Calculated properties

- FeCoP in P4/nmm: DFT-r2SCAN unscreened Drude plasma energy 2.00 eV, lowest plasmon energy ħω_pl 22.27 eV, solar-weighted absorptance of an optically thick sample 44 %, luminous transmittance T_lum for a 10 nm thin film 16 %, hyperbolic spectral bandwidth Δ(ħω) 0.00 eV, ⟨ε2^inter⟩ (800–2500 nm) 29
- SrMg2Pt2 in I4/mmm: DFT-r2SCAN unscreened Drude plasma energy 5.20 eV, lowest principal unscreened plasma frequency 4.18 eV, lowest plasmon energy ħω_pl 7.04 eV, solar-weighted absorptance of an optically thick sample 42 %, luminous transmittance T_lum for a 10 nm thin film 30 %, hyperbolic spectral bandwidth Δ(ħω) 0.00 eV